{"compound": "Mg2Pt3Ge2 (magnesium platinum germanide)", "space_group": "No. 160", "method": "r2SCAN", "DOS at E_F with SOC [per eV per atom]": 0.61}
{"compound": "Y6IrTe5 (yttrium iridium telluride)", "space_group": "No. 12", "method": "r2SCAN+rVV10", "total magnetic moment per atom [Bohr magnetons per atom]": 0.08}
{"compound": "Fe2Co3Si", "space_group": "Cmmm", "method": "r2SCAN", "number of 3d electrons per iron atom in filled states": 6.6, "centroid of the occupied Fe 3d PDOS (E_F = 0) [eV]": -3.73, "number of 3d electrons per cobalt atom in filled states": 7.9, "centroid of the occupied Co 3d PDOS (E_F = 0) [eV]": -2.93, "number of 3p electrons per silicon atom in filled states": 3.2, "centroid of the occupied Si 3p PDOS (E_F = 0) [eV]": -5.16}
{"compound": "La5Sn3N (lanthanum tin nitride)", "space_group": "No. 193", "method": "r2SCAN", "minimum La–N interatomic distance [angstrom]": 2.66, "minimum La–Sn interatomic distance [angstrom]": 3.31}
{"compound": "RbBBr4", "space_group": "No. 31", "method": "r2SCAN+rVV10", "splitting of the top two valence bands [eV]": 0.00}
{"compound": "KPdScCl6 (potassium palladium scandium chloride)", "space_group": "No. 149", "method": "r2SCAN+rVV10", "energy separation to the next valence band of the same spin [eV]": 0.00}
{"compound": "Ba2Ni4Ga3Si (barium nickel gallium silicide)", "space_group": "No. 115", "method": "r2SCAN", "number of 4p electrons per gallium atom in filled states": 2.5, "centroid of the occupied Ga 4p PDOS (E_F = 0) [eV]": -2.52, "number of 3p electrons per silicon atom in filled states": 3.1, "centroid of the occupied Si 3p PDOS (E_F = 0) [eV]": -3.15}
{"compound": "C4H16Ga2MnN4S4", "space_group": "No. 15", "method": "r2SCAN+rVV10", "mean N Bader volume [Å3]": 13.1, "mean H Bader volume [Å3]": 5.0, "mean Mn Bader volume [Å3]": 11.3, "mean Ga Bader volume [Å3]": 12.6, "mean C Bader volume [Å3]": 7.5, "mean S Bader volume [Å3]": 31.7}
{"compound": "Ca2SiSe4", "space_group": "No. 11", "method": "r2SCAN+rVV10", "heat of formation [eV per atom]": -1.50}
{"compound": "CsYPuI6 (cesium yttrium plutonium iodide)", "space_group": "No. 149", "method": "r2SCAN+rVV10", "saturation magnetization [T]": 0.16}
{"compound": "CoPtN (cobalt platinum nitride)", "space_group": "No. 166", "method": "r2SCAN", "heat of formation [eV per atom]": 0.00}
{"compound": "Cr2Te2ICl", "space_group": "No. 25", "method": "r2SCAN+rVV10", "magnitude of the Cl quadrupole coupling constant [MHz]": 17.4, "highest nuclear quadrupole resonance frequency of chlorine [MHz]": 9.54}
{"compound": "Rb3Ho(PO4)2", "space_group": "No. 164", "method": "r2SCAN", "m*_DOS (electrons) [m₀]": 0.46, "electron effective density of states (Nc) at 300 K [per cm³]": 7.9e+18, "CB1–CB2 separation [eV]": 0.56, "hole effective mass m_h* [m₀]": 5.7, "hole DOS effective mass [m₀]": 12, "valence-band effective DOS at 300 K [per cm³]": 1.1e+21}
{"compound": "Ca2ZrTaN4 (calcium zirconium tantalum nitride)", "space_group": "No. 10", "method": "r2SCAN", "hyperbolic window width [eV]": 0.00, "interband ε_2 averaged over 800–2500 nm": 1.3}
{"compound": "Y-Sc-Pt compound YScPt2", "space_group": "No. 38", "method": "r2SCAN", "interband ε_2 averaged over 800–2500 nm": 26}
{"compound": "Pd7SbAs2", "space_group": "I4/mmm", "method": "r2SCAN", "density of states at the Fermi energy [per eV per atom]": 0.51}